Computed values

MACE-MPA-0 (machine-learned potential) run on intermetallic TaCoAl2 (space group I-4m2) finished: average volume per atom = 14.5 Å³/atom
r²SCAN run on BaSrTi2O6 (space group Fm-3m), +0.75% biaxial strain in the (001) plane finished: average volume per atom = 12.5 Å³/atom
GGA-PBEsol run on scandium yttrium nitride (Sc5YN6) (space group P4/mmm) finished: formation energy = -2.01 eV atom⁻¹
PET-MAD-S 1.6 (machine-learned potential) run on intermetallic Nb2AgCu (space group P4mm) finished: single-crystal elastic constant C44 = 54.36 GPa, Poisson's ratio from the Hill-averaged bulk and shear moduli = 0.409
MACE-MPA-0+D3(BJ) (machine-learned potential) run on SnGe3Si2N8 (space group Pm), +1% biaxial strain in the (010) plane, other dimensions held finished: energy difference ΔE with respect to the unstrained lattice = 3.075 meV atom⁻¹, mean in-plane stress σ∥ (positive = tensile) = 3.860 GPa
GGA-PBE run on intermetallic TaRuNi2 (space group P4/mmm) finished: formation energy = -0.32 eV atom⁻¹
GGA-PBE run on sphalerite zinc selenide finished: bulk modulus K = 57 GPa [expt.: bulk modulus 60 GPa (cubic ZnS type, mean cation polyhedral modulus, equals crystal's by symmetry)]
MACE-MPA-0 (machine-learned potential) run on titanium tantalum silicide (TiTaSi2) (space group P-6m2), -1.2% uniaxial strain along [001] finished: lowest optical phonon frequency at Γ (imaginary shown as negative) = 110.9 cm⁻¹
HSE06@PBE run on wurtzite lithium chloride, at 4 GPa finished: computed Eg = 7.61 eV [expt.: LiCl (rock salt, Fm-3m) at ambient pressure: band gap 9.4 eV (mostly low-temperature values)]
r²SCAN run on Sr2HfTiO6 (space group Amm2), -1.2% uniaxial strain along [100] finished: mh* (harmonic average over directions) = 1.325 m₀, energy difference ΔE with respect to the unstrained lattice = 1.782 meV atom⁻¹, uniaxial stress (tension positive) = -3.508 GPa
PET-OMat-S (machine-learned potential) run on intermetallic Ni3Au3InSn (space group Pmm2) finished: formation energy = 0.14 eV atom⁻¹
r²SCAN run on ZrTa2C3 (space group P-3m1), +2.4% uniaxial strain along [0001] finished: average volume per atom = 11.8 Å³/atom
PET-OMat-S (machine-learned potential) run on intermetallic ScNbNi2 (space group Pm), +2.4% uniaxial strain along [100] finished: energy difference ΔE with respect to the unstrained lattice = 1.424 meV atom⁻¹, uniaxial stress (tension positive) = 1.152 GPa
GGA-PBEsol run on intermetallic IrRhAl (space group P3m1) finished: average volume per atom = 13.7 Å³/atom
rev-vdW-DF2 run on β-CdH2O2 finished: effective mass of electrons = 0.31 m₀
MACE-MPA-0 (machine-learned potential) run on Ti4CN3 (space group C2/m), +1.5% biaxial strain in the (001) plane finished: energy difference ΔE with respect to the unstrained lattice = 7.888 meV atom⁻¹, mean in-plane stress σ∥ (positive = tensile) = 8.469 GPa
GW (G0W0@PBE) run on cinnabar (mercury sulfide), -2.25% biaxial strain in the (10-10) plane, other dimensions held finished: computed lowest direct bandgap = 1.778 eV [expt.: unstrained HgS (P3121): band gap 2.0 eV (red form)]
r²SCAN run on orthorhombic BTO finished: computed Eg = 2.53 eV [expt.: BaTiO3 (P4mm): band gap 3.1 eV (undoped, approximate)]
GGA-PBEsol run on fluorite-type cobalt disilicide, -3% biaxial strain in the (001) plane, other dimensions held finished: D(E) averaged from about 0.2 eV below to about 0.2 eV above EF = 0.321 states/eV per atom, mean Fermi velocity ⟨vF⟩ = 7.757 10⁵ m/s, energy difference ΔE with respect to the unstrained lattice = 32.52 meV atom⁻¹, mean in-plane stress σ∥ (positive = tensile) = -14.86 GPa
r²SCAN run on zirconium ruthenium carbide (ZrRuC) (space group P-62m), +1.2% biaxial strain in the (11-20) plane finished: D(E) averaged from about 0.2 eV below to about 0.2 eV above EF = 0.454 states/eV per atom
GGA-PBEsol run on scandium yttrium oxide (ScY3O6) (space group P-3m1) finished: average volume per atom = 14.4 Å³/atom
GGA-PBEsol run on BiSbTe3, two-dimensional structure finished: VBM depth below vacuum = 5.13 eV
WC run on Ti3Bi (space group P63/mmc) finished: D(E) averaged from about 0.2 eV below to about 0.2 eV above EF = 1.500 states/eV per atom
r²SCAN run on PtAgCuAl (space group Pmmm), +1% uniaxial strain along [010] finished: longest Cu bond length in the first coordination shell = 2.860 Å, strain averaged over the two transverse directions = -0.463 %